DFT results

formula & case & functional & remark & molar entropy of sublimation at T = 298 K and p = 1 bar [J/(mol K)] \\
\hline
sublimation Al2(C6H14NO)2(Me)4(s) → Al2(C6H14NO)2(Me)4(g) (C6H14NO has SMILES CC(C)N([O-])C(C)C) & molecular solid crystallizing in P$\bar{1}$, primitive cell containing 1 formula unit & rev-vdW-DF2 & this method missed its lab check on differences between like compounds; probably too high, as the crystal has no thermal expansion or disorder; a very soft mode may overstate the entropy and pressure & 243 \\
solid Cr(C5H7O3)3 (C5H7O3 has SMILES COC(=O)C=C(C)[O-]) & molecular crystal, space group P-1, 2 formula units per primitive cell, hypothetical packing copied from the Al analogue & rev-vdW-DF2 & this method missed its lab check on differences between like compounds; probably too high, as the crystal has no thermal expansion or disorder; a very soft mode may overstate the entropy and pressure & 296 \\
solid Sn(tBu)2(OAc)2 & crystalline molecular solid, P21/c symmetry, primitive-cell Z = 4 & rev-vdW-DF2 & this method missed its lab check on differences between like compounds; probably too high, as the crystal has no thermal expansion or disorder & 235 \\
solid C8H20Sb2 (SMILES C[CH2][Sb]([CH2]C)[Sb]([CH2]C)[CH2]C) & crystalline molecular solid, P21/c symmetry, primitive-cell Z = 4 & rev-vdW-DF2 & this method missed its lab check on differences between like compounds; probably too high, as the crystal has no thermal expansion or disorder; the crystal's bond lengths may be wrong, to judge by measurements; the crystal's vibrations may need more k-points; the crystal's structure is less sure, from a coarse mesh & 214 \\